Calculated properties

1. Mn6GaGe in P-6m2: HSE06 hybrid DFT DOS within ~0.2 eV of EF 0.487 states/eV per atom, spin polarization near EF -52.61 %, maximum site-projected spin moment 4.296 μB
2. CrRh2Te4 in C2/m, no. 12: PBEsol+SOC DOS within ~0.2 eV of EF 0.670 states/eV per atom, maximum site-projected spin moment 2.824 μB, maximum absolute site-resolved orbital moment m_orb 0.032 μB
3. Sn4GeTe5 in I4, +3% biaxial strain in the (001) plane: GLLB-SC calculated VBM–CBM gap 1.03 eV
4. NbTe in P63/mmc, no. 194: r²SCAN+rVV10 DOS within ~0.2 eV of EF 0.664 states/eV per atom, Fermi velocity averaged over the Fermi surface 4.658 10⁵ m/s
5. CdAg3 in P63/mmc, on the lattice of PdAg3: DFT (PBEsol) DOS within ~0.2 eV of EF 0.240 states/eV per atom
6. ZrBi in P213, no. 198: HSE06 hybrid DFT bulk modulus B0 102 GPa
7. PdGe2 in C2/m, no. 12: PET-OMat-S (machine-learned potential) heat of formation -0.20 eV per atom
8. Sr2Pd2TeSeO12 in C2, no. 5: DFT-LDA (remark: doubtful: it includes the strain energy of another functional's geometry) heat of formation -1.66 eV per atom